Computed values

At the PBEsol level, MgPbS2 (space group P4/mmm) shows a shear modulus (Hill average) of 37.39 GPa, a Young's modulus (Hill average) of 94.10 GPa, an elastic constant C11 of 113.4 GPa, an elastic constant C12 of 60.65 GPa, an elastic constant C13 of 21.28 GPa and an elastic constant C33 of 150.8 GPa. At the LDA level, SnGeTe4 (space group P-3m1) shows a shear modulus (Hill average) of 13.16 GPa, a Young's modulus (Hill average) of 36.64 GPa, an elastic constant C11 of 75.19 GPa, an elastic constant C12 of 40.32 GPa, an elastic constant C13 of 50.91 GPa and an elastic constant C33 of 77.68 GPa. According to Stillinger-Weber (force field), CdZn6Se3Te4 (space group R3m) has a shear modulus (Hill average) of 25.50 GPa, a Young's modulus (Hill average) of 67.46 GPa, an elastic constant C11 of 108.6 GPa, an elastic constant C12 of 51.01 GPa, an elastic constant C13 of 40.71 GPa and an elastic constant C33 of 93.06 GPa. At the GFN1-xTB (tight binding) level, SnSi5 (space group P3m1) (on the lattice of GeSi5) shows a shear modulus (Hill average) of 32.74 GPa, a Young's modulus (Hill average) of 88.60 GPa, an elastic constant C11 of 148.5 GPa, an elastic constant C12 of 78.45 GPa, an elastic constant C13 of 68.33 GPa and an elastic constant C33 of 177.6 GPa.